DFT results

Formula; Symmetry; Case; Method; Result
monoclinic MoInO₄; P2₁/c; -; r2SCAN+U; average electron effective mass 2.00 mₑ
orthorhombic lanthanum titanium oxynitride (LaTiO₂N); I2₁2₁2₁; -; r2SCAN; average electron effective mass 0.91 mₑ
triclinic C₁₆H₁₀AgF₆N₄O₂Sb; P-1; -; r2SCAN+rVV10; "nearest-neighbour bond length d(O–H) 0.96 Å; nearest-neighbour bond length d(C–H) 1.08 Å; nearest-neighbour bond length d(C–N) 1.15 Å; nearest-neighbour bond length d(C–O) 1.35 Å; nearest-neighbour C–C distance 1.39 Å; nearest-neighbour bond length d(Sb–F) 1.89 Å"
cubic Gd₂SrO₄; Fd-3m; 155Gd Mössbauer spectroscopy; r2SCAN; "Gd Mössbauer isomer shift with respect to a source in SmPd₃ 0.50 mm/s; quadrupole coupling eQV_zz at the Gd site -7.47 mm/s; principal EFG component V_zz at the Gd site -17.0 ×10²¹ V/m²; Gd quadrupolar asymmetry parameter η_Q 0.00"